First-principles data

rVV10 gives a two-dimensional crystal of orthorhombic MgSn5O6 (space group Pmm2) (1 layer) (remark: doubtful: it relaxed to a cell whose proportions differ from the given one's by over 8%) a cleaving energy of 0.43 J m⁻².
DFT-LDA gives the (010) surface plane of orthorhombic CoFe (space group Cmmm) (8.0 Å film) a net magnetic moment μ of 2.15 μB/atom.
Stillinger-Weber (force field) gives HgZn4S5 (space group R3m) (remark: without LO-TO splitting) a maximum zone-center phonon frequency (no LO-TO splitting) of 463 cm^-1.
DFT (PBEsol) predicts that neutral V_C in trigonal Ga2CO (space group P3m1) (36-atom cell) has an average outward displacement of the defect's nearest neighbors of 0.087 Å and a maximum atomic displacement in the host lattice of 0.407 Å.
RPBE gives rhombohedral BaFe2HfO6 (space group R3) a calculated largest energy gap near the Fermi level of 1.044 eV and a calculated E_gap (HOMO-LUMO) of 1.044 eV.
HSEsol predicts that hexagonal Zn3SSe2 (space group P63mc) has a calculated Eg of 2.31 eV.
TPSS gives N_O (site 2 of 4) in orthorhombic Ru3IrO8 (space group Pmmm) (12.5% N) an electronic DOS in a window of about ±0.4 eV centered on the Fermi energy of 0.550 states/eV per atom.
WC predicts that a two-dimensional crystal of ordered HfSnTe0.5S1.5Se2 (remark: doubtful) has an E_vac − E_VBM of 6.02 eV.